cassiterite (tin(IV) oxide), Ga–Ta complex (Ga_Sn–Ta_Sn), most stable configuration of each charge state by r2SCAN (remark: not checked against measurements) => relaxation volume (charge 0) -6.9 Å³, slope of the formation energy with tensile biaxial strain in the (001) plane (charge 0) 74 meV/%, slope of the formation energy with tensile strain under uniaxial stress along [100] (charge 0) 15 meV/%
zinc-blende GaP (F-43m), Ta on Ga's site, in its lowest form at each charge by DD-r2SCAN (remark: the spin is unsure; not checked against measurements) => relaxation volume (charge -1, Fermi level at the valence band top) 6.1 Å³, relaxation volume (charge -1, Fermi level at the conduction band bottom) 8.9 Å³, slope of the formation energy with tensile biaxial strain in the (001) plane (charge -1, Fermi level at the valence band top, minimum over orientations) -56 meV/%, slope of the formation energy with tensile biaxial strain in the (001) plane (charge -1, Fermi level at the valence band top, maximum over orientations) -7 meV/%, slope of the formation energy with tensile strain under uniaxial stress along [110] (charge -1, Fermi level at the valence band top, minimum over orientations) -27 meV/%, slope of the formation energy with tensile strain under uniaxial stress along [110] (charge -1, Fermi level at the valence band top, maximum over orientations) -3 meV/%